Cu_i at the In₀.₅Al₀.₅P/In₀.₅Ga₀.₅P(001) heterointerface (at a coverage of 1.55 × 10¹⁴ atoms cm⁻²) was studied in HSE06, where its segregation energy (from the interior of In0.5Ga0.5P) equals -0.07 eV, its segregation energy (from the interior of In0.5Al0.5P) equals 0.01 eV and its partition energy (inside In0.5Al0.5P less inside In0.5Ga0.5P) equals -0.08 eV.
Mg_Ge or Mg_Si at the interface between Si and the Si₀.₇₅Ge₀.₂₅(001) substrate (at a coverage of 0.83 × 10¹⁴ atoms cm⁻²) was studied in r2SCAN (remark: the alloy is an ordered stand-in), where its segregation energy (from the interior of Si0.75Ge0.25) equals 0.00 eV and its segregation energy (from the interior of Si) equals -0.23 eV.
Within r2SCAN, Sc₃Si₅(112̄0)/Si(001) interface with interstitial F (at a coverage of 0.56 × 10¹⁴ atoms cm⁻²) (remark: another sort of site lies lower; an idealized interface; this method failed its lab check) is found to have a segregation energy (from the interior of Si) of -2.31 eV and a shift of the electron barrier (doped less clean) of 0.06 eV.
Within r2SCAN, Ga_Si at the ZrSi₂(010)/Si(001) interface (at a coverage of 1.69 × 10¹⁴ atoms cm⁻²) (remark: the contact is strongly strained; the reference site may not be converged; a lone dopant may differ; an idealized interface; this method failed its lab check) is found to have a segregation energy (from the interior of Si) of -0.84 eV, a segregation energy (from the interior of ZrSi2) of 0.14 eV and a partition energy (inside ZrSi2 less inside Si) of -0.99 eV.
N in place of Si at the interface of WSi2(110) on Si(001) (1.12×10¹⁴ per cm²) was studied in HSE06 (remark: another sort of site lies lower; an idealized interface; the same calculation in r2SCAN failed its lab check), where its segregation energy (from the interior of WSi2) equals -3.43 eV.
Ge_Si at the TiSi(010)/Si(110) interface (at a coverage of 1.59 × 10¹⁴ atoms cm⁻²) was studied in HSE06 (remark: the contact is strongly strained; an idealized interface; the same calculation in r2SCAN failed its lab check), where its segregation energy (from the interior of Si) equals -0.10 eV, its segregation energy (from the interior of TiSi) equals -0.51 eV and its partition energy (inside TiSi less inside Si) equals 0.41 eV.
a substitutional Mg impurity (Ga or In site) at the In₀.₂₅Ga₀.₇₅As/GaAs(001) interface (at a coverage of 1.56 × 10¹⁴ atoms cm⁻²) was studied in HSE06, where its segregation energy (from the interior of GaAs) equals -0.24 eV, its segregation energy (from the interior of In0.25Ga0.75As) equals 0.05 eV and its partition energy (inside In0.25Ga0.75As less inside GaAs) equals -0.29 eV.
S_Si at the MoSi₂(001)/Si(110) interface (at a coverage of 1.59 × 10¹⁴ atoms cm⁻²) was studied in r2SCAN (remark: the contact is strongly strained; the reference site may not be converged; an idealized interface; this method failed its lab check), where its segregation energy (from the interior of Si) equals -1.96 eV, its segregation energy (from the interior of MoSi2) equals -1.67 eV and its partition energy (inside MoSi2 less inside Si) equals -0.28 eV.
Within r2SCAN, substitutional Al on the Ge site at the GeO₂/Ge(111) interface (at a coverage of 1.79 × 10¹⁴ atoms cm⁻²) (remark: a nearly equal site gives another shift; an idealized interface; this method failed its lab check) is found to have a segregation energy (from the interior of Ge) of -3.04 eV.
interstitial F at the Ge/Si(110) interface (at a coverage of 1.59 × 10¹⁴ atoms cm⁻²) was studied in HSE06, where its segregation energy (from the interior of Si) equals 0.04 eV, its segregation energy (from the interior of Ge) equals -0.07 eV and its partition energy (inside Ge less inside Si) equals 0.10 eV.
C_Si at the TiSi(001)/Si(111) interface (at a coverage of 0.49 × 10¹⁴ atoms cm⁻²) was studied in r2SCAN (remark: another sort of site lies lower; the contact is strongly strained; an idealized interface; this method failed its lab check), where its segregation energy (from the interior of Si) equals -0.50 eV and its segregation energy (from the interior of TiSi) equals -1.61 eV.
Within r2SCAN, Sb_Si at the NiSi(010)/Si(001) interface (at a coverage of 1.69 × 10¹⁴ atoms cm⁻²) (remark: the reference site may not be converged; an idealized interface; this method failed its lab check) is found to have a segregation energy (from the interior of Si) of -0.78 eV, a segregation energy (from the interior of NiSi) of -1.12 eV and a partition energy (inside NiSi less inside Si) of 0.34 eV.
Within r2SCAN, Ga_Si at the Er₃Si₅(112̄1)/Si(001) interface (at a coverage of 1.69 × 10¹⁴ atoms cm⁻²) (remark: an idealized interface; this method failed its lab check) is found to have a segregation energy (from the interior of Si) of -1.03 eV, a segregation energy (from the interior of Er3Si5) of -0.09 eV, a partition energy (inside Er3Si5 less inside Si) of -0.94 eV and a shift of the electron barrier (doped less clean) of -0.03 eV.
Hf_Ga substitutional defect at the interface between Au(001) and β-Ga₂O₃(100) (at a coverage of 2.83 × 10¹⁴ atoms cm⁻²) was studied in r2SCAN (remark: a lone dopant may differ; an idealized interface; this method failed its lab check on Si and Ge), where its segregation energy (from the interior of β-Ga2O3) equals -1.26 eV.
Within HSE06, Cl as an interstitial at the interface of PtSi(110) on Si0.5Ge0.5(111) (1.25×10¹⁴ per cm²) (remark: a lone dopant may differ; an idealized interface; the same calculation in r2SCAN failed its lab check) is found to have a segregation energy (from the interior of Si0.5Ge0.5) of -2.61 eV, a segregation energy (from the interior of PtSi) of -5.19 eV and a partition energy (inside PtSi less inside Si0.5Ge0.5) of 2.58 eV.
Within r2SCAN, a substitutional Sc impurity (Al or Ga site) at the Al₀.₅Ga₀.₅As/GaAs(001) interface (at a coverage of 1.56 × 10¹⁴ atoms cm⁻²) is found to have a segregation energy (from the interior of GaAs) of -0.10 eV, a segregation energy (from the interior of Al0.5Ga0.5As) of 0.04 eV, a partition energy (inside Al0.5Ga0.5As less inside GaAs) of -0.13 eV and a shift of the band offsets (Al0.5Ga0.5As less GaAs) of 0.02 eV.